Calculated properties

According to PBE+D3(BJ), Mo$_4$Se$_4$TeS$_3$ (Cm) (uniaxially strained by +3% along [100], zero transverse strain) has a mean nearest-neighbor separation of 2.491 Å, a minimum distance from Se to its nearest neighbors of 2.522 Å and a first-shell Se bond distance (max.) of 2.527 Å.
According to DFT-r2SCAN, KLaTi$_2$O$_6$ (I$\bar{4}$2m) has a computed band gap of 2.4 eV.
At the SevenNet-l3i5+D3(BJ) (machine-learned potential) level, Sr$_2$TiN$_2$Br$_2$ (I4/mmm) shows a volume per atom of 20 A^3/atom.
According to DFT-PBEsol, Hg$_2$SeTe (P4/mmm) has a volume per atom of 25 A^3/atom.
At the PBE+D3(BJ) level, α-AgF$_2$ shows a DOS near E$_F$ (about ±0.4 eV) of 0.534 states/eV per atom.
According to DFT-PBE, HfZr3Se8 (R-3m) (at 7.5 GPa) (remark: doubtful) has a DOS near E$_F$ (about ±0.4 eV) of 0.444 states/eV per atom.
According to PET-OMat-S (machine-learned potential), Ba$_2$InTaO$_6$ (P4/mmm) (-0.5% biaxial strain parallel to (110)) has a strain energy per atom of 0.594 meV/atom and a mean in-plane normal stress in the tension-positive convention of -1.283 GPa.
At the optB88-vdW level, BaHfS3 (I4/mcm) (remark: doubtful: it includes the strain energy of another functional's geometry) shows an energy per atom referenced to the P4mm structure of -23.71 meV/atom.
At the r²SCAN+D4 level, SbBN$_2$ (R3) (remark: doubtful) shows a hole eff. mass (directional harmonic avg.) of 3.418 m_e.
At the DFT-HSE06 level, SrMn$_2$BiO$_6$ (I4mm) shows a net magnetization of 0.7 μB/atom.
According to DFT-r2SCAN, Nb$_2$AlC MAX phase (under an applied pressure of 3 GPa) has a volume per atom of 14 A^3/atom.
According to DFT-PBEsol, RbKCu2O4 (Amm2) has a volume per atom of 18 A^3/atom.
According to DFT-PBEsol, LiAgCl$_2$ (R$\bar{3}$m) (under uniaxial strain of +1.6% in the [1$\bar{1}$00] direction) (remark: without LO-TO splitting) has a maximum zone-center phonon frequency (no LO-TO splitting) of 272 cm⁻¹.
At the HSEsol level, Ba$_3$ZrTi$_2$O$_9$ (Pmm2) (under an applied pressure of 10 GPa) shows a computed smallest direct gap of 3.762 eV.
According to DFT-PBEsol, Ni$_4$GeSi$_3$ (Pm) (+2.4% biaxial strain parallel to (001)) has a DOS near E$_F$ (about ±0.2 eV) of 0.248 states/eV per atom, a strain energy per atom of 11.13 meV/atom and a mean in-plane normal stress in the tension-positive convention of 6.119 GPa.
According to DFT-PBE, Co$_{12}$Ni$_8$B$_6$Sb$_3$ (Fm$\bar{3}$m) has an a of 10.66 Å.
According to DFT-PBEsol, tetragonal Sr2FeSnO6 (P4/mmm) has a volume per atom of 12 A^3/atom.
According to DFT-PBE, Cs$_2$MnNiI$_6$ (P$\bar{3}$m1) has a net magnetization of 0.3 μB/atom.
At the DFT-PBE level, GeSi2N4 (Pm) (+3.38% shear strain between [001] and [010]) shows a computed band gap of 3.9 eV.
According to DFT-PBEsol, Ge$_5$Si (P$\bar{3}$m1) (-3% biaxial strain parallel to (0001)) (remark: without LO-TO splitting) has a maximum zone-center phonon frequency (no LO-TO splitting) of 410 cm⁻¹.
At the DFT-r2SCAN level, ZrTi$_6$PtSi$_8$ (Pm) (under an applied pressure of 5 GPa) shows an a of 4.980 Å, a b of 3.659 Å, a lattice parameter c of 12.88 Å, a crystal density of 5.645 g/cc, a mean nearest-neighbor separation of 2.469 Å and a minimum distance from Pt to its nearest neighbors of 2.455 Å.
According to GFN1-xTB (tight binding), CSi7 (Pmm2) has a lowest q = 0 optical phonon frequency ν$_{opt}$ (minus sign if imaginary) of 119.8 cm⁻¹.
According to PET-OMat-S (machine-learned potential), γ-ZrH (under an applied pressure of 12 GPa) has a lowest q = 0 optical phonon frequency ν$_{opt}$ (minus sign if imaginary) of 170.1 cm⁻¹.
According to PET-OMAD-S (machine-learned potential), Ti$_4$Mo$_4$C$_5$ (Cm) has a heat of formation of -0.5 eV per atom.